Computed values

According to ωB97M-V/SMD//B3LYP-D4, the second intermediate in the aqueous cleavage of the Sb-O bond of Sb(OH)2-OSb(OH)2 (a cluster model of the native oxide of a III-V compound of Sb) by HF with H3O⁺ (3 further explicit waters, etchant at 1 mol/L, its parts already together, associative path; at this point: adduct) has a bond order (Wiberg) of the Sb–O linkage to the departing fragment of 0.55, an IAO-derived charge of the antimony center of 1.70 e, an IAO partial charge of the leaving oxygen atom of -0.84 e and a Sb-F Wiberg bond order (new bond) of 0.41. According to optB88-vdW//rev-vdW-DF2, cyclo[C(CH2CH2)CHCHCHCHCH]* + O* → cyclo[C(CHCH2)CHCHCHCHCH]* + OH* on Ru(10-15) (remark: the same calculation in rev-vdW-DF2 missed its lab check; a lower path, on which other bonds change too, may exist) has an activation energy relative to the separately adsorbed reactants of 1.69 eV.